DFT results

At the r2SCAN on r2SCAN+rVV10 geometries level, an Al atom (bonded to 2 C and Cl, and to Ge of the surface) of intact adsorbed AlMe2Cl on clean (100) surface of germanium with p(2×2) ordering of buckled dimers (surface concentration Γ = 0.78 nm⁻²) (remark: at best metastable, as a reacted form is lower) shows a ground-state Bader charge of Al of 2.20 e, a QTAIM charge of Al in the presence of the core hole, including the hole's charge of 1.83 e and a Bader electron gain ΔN of the adsorbate in response to core ionization (overestimates the transferred charge) of 0.77.
At the r²SCAN level, the S(N)–V(N) complex in wurtzite AlN (charge -2, atom: Al with 2 N at 2.07 to 2.11 Å, 1 S at 2.34 Å and 3 Al at 2.38 to 2.66 Å, 1.4 Å from the defect) (remark: leaves out electrons in basins with no nucleus) shows a ground-state Bader charge of Al of 1.93 e and a Δq_Bader(Al) relative to the pristine bulk of -0.47 e.